Computed values

Calculations on Cs4Cu2Fe4O9 in C2, #5 with r2SCAN yield a max. atomic moment of 3.48 μ_B, a saturation magnetization of 0.00 T and an E(lowest non-FM order) − E(FM) of -442 meV per magnetic atom.

Calculations on Bi2Eu2S5 in P-3m1, #164 with r²SCAN+rVV10 (remark: the magnetic order is undecided) yield a max. atomic moment of 6.76 μ_B, a saturation magnetization of 0.70 T, an absolute value of the spin polarization at EF of 76 % and an E(lowest non-FM order) − E(FM) of 0.0 meV per magnetic atom.

With r2SCAN, we obtain for Co15Cu2Th2 in R-3m, #166 a max. atomic moment of 1.83 μ_B, a saturation magnetization of 1.11 T, an absolute value of the spin polarization at EF of 64 % and an E(lowest non-FM order) − E(FM) of 165 meV per magnetic atom.

Calculations on As3Ba2Cr4Si in P4mm, #99 with PBE yield a max. atomic moment of 2.51 μ_B, a saturation magnetization of 0.00 T, an absolute value of the spin polarization at EF of 0.0 % and an E(lowest non-FM order) − E(FM) of -70 meV per magnetic atom.

Calculations on Fe4LuZr in F-43m, #216 with r2SCAN yield a max. atomic moment of 2.51 μ_B, a saturation magnetization of 0.90 T and an absolute value of the spin polarization at EF of 5 %.

Calculations on Mn7O12 in P-1, #2 with r2SCAN yield a max. atomic moment of 3.95 μ_B, a saturation magnetization of 0.00 T and an E(lowest non-FM order) − E(FM) of -30 meV per magnetic atom.

With r2SCAN, we obtain for CmTa4C5 in C2/m, #12 a max. atomic moment of 6.06 μ_B, a saturation magnetization of 0.00 T, an absolute value of the spin polarization at EF of 0.0 % and an E(lowest non-FM order) − E(FM) of -5 meV per magnetic atom.

Calculations on RbOsTaO6 in Imma with r²SCAN+rVV10 yield a max. atomic moment of 0.85 μ_B, a saturation magnetization of 0.17 T, an absolute value of the spin polarization at EF of 100 % and an E(lowest non-FM order) − E(FM) of 6 meV per magnetic atom.

Calculations on CoO5Si2 in Cccm, #66 with r²SCAN+U yield a max. atomic moment of 2.50 μ_B and an E(lowest non-FM order) − E(FM) of -18 meV per magnetic atom.

Calculations on CoO5Sr4 in P21/m, #11 with r²SCAN+U yield a max. atomic moment of 2.44 μ_B, a saturation magnetization of 0.00 T and an E(lowest non-FM order) − E(FM) of -41.2 meV per magnetic atom.

With r2SCAN, we obtain for Cs2Ni(PO4)(OH) in P21/m (remark: the magnetic order is undecided) a max. atomic moment of 1.63 μ_B, a saturation magnetization of 0.14 T and an E(lowest non-FM order) − E(FM) of 0.0 meV per magnetic atom.

With r²SCAN+rVV10, we obtain for CoI2 in Pmc21, #26 a max. atomic moment of 2.39 μ_B, a saturation magnetization of 0.00 T and an E(lowest non-FM order) − E(FM) of -60 meV per magnetic atom.

Calculations on TeTi in P63/mmc, #194 with r2SCAN (remark: the magnetic order is undecided) yield a max. atomic moment of 1.33 μ_B, a saturation magnetization of 0.00 T and an absolute value of the spin polarization at EF of 0.0 %.

With r²SCAN+rVV10, we obtain for CuCrSe2 in P-3m1 a max. atomic moment of 3.00 μ_B, a saturation magnetization of 0.51 T, an absolute value of the spin polarization at EF of 98 % and an E(lowest non-FM order) − E(FM) of 6 meV per magnetic atom.

With r2SCAN, we obtain for CsP2Re2 in I4/mmm, #139 a max. atomic moment of 0.21 μ_B, a saturation magnetization of 0.06 T, an absolute value of the spin polarization at EF of 6 % and an E(lowest non-FM order) − E(FM) of 0.0 meV per magnetic atom.

Calculations on Co3PdF12 in P-1 with r²SCAN+U yield a max. atomic moment of 3.11 μ_B, a saturation magnetization of 0.18 T and an E(lowest non-FM order) − E(FM) of -69 meV per magnetic atom.